r2SCAN+rVV10 predicts that MgHg2S3 (Imm2, #44) has a density of 5.90 g/cm³, an energy above competing phases of 54 meV/atom and a cohesive energy of 2.76 eV/atom.
DFT (r2SCAN) gives S_i in Gd3Y13O24 (P1, #1) a binding energy of one added S atom of -2.94 eV, a volume that one added S atom takes up of 17.8 Å³ and a change of the cell's net moment with one S atom added of 0.00 μB.
r2SCAN+rVV10 predicts that a Fe5Ni(131) slab (Cmmm, #65) has a work function of 4.89 eV.
DFT (r2SCAN) predicts that ZrIrCu (Imma, #74) has a magnetic moment of 0.00 μB/atom.